First-principles data

We ran DFT-HSE06 on AgCoSe2 (space group R3m) and found that its computed minimum direct energy gap is 1.60 eV, its bandgap calculated with spin–orbit coupling (SOC) is 0.57 eV and its computed minimum direct band gap with spin-orbit coupling is 1.55 eV. When SmYBr3 (space group C2/m) is calculated with DFT-HSE06 (remark: 4f levels left out), the computed minimum direct energy gap is 1.21 eV. When C28H38Cl2Cu2N2P2PtS2 (space group P-1) is calculated with DFT-HSE06, the computed minimum direct energy gap is 3.44 eV, the bandgap calculated with spin–orbit coupling (SOC) is 3.31 eV and the computed minimum direct band gap with spin-orbit coupling is 3.41 eV. When RbNiPaS3 (space group Cmcm) is calculated with DFT-HSE06, the computed minimum direct energy gap is 1.52 eV, the bandgap calculated with spin–orbit coupling (SOC) is 1.44 eV and the computed minimum direct band gap with spin-orbit coupling is 1.44 eV. When Rb2CdU2Te6 (space group C2/m) is calculated with DFT-HSE06, the computed minimum direct energy gap is 1.89 eV. When NaBa3AuO6 (space group R-3c) is calculated with DFT-HSE06, the computed minimum direct energy gap is 3.56 eV, the bandgap calculated with spin–orbit coupling (SOC) is 3.59 eV and the computed minimum direct band gap with spin-orbit coupling is 3.59 eV. When MgFe4(PO4)4 (space group P-1) is calculated with DFT-HSE06, the computed minimum direct energy gap is 2.47 eV. When KAt (potassium astatide) (space group Fm-3m) is calculated with DFT-HSE06, the computed minimum direct energy gap is 3.94 eV, the bandgap calculated with spin–orbit coupling (SOC) is 3.00 eV and the computed minimum direct band gap with spin-orbit coupling is 3.00 eV.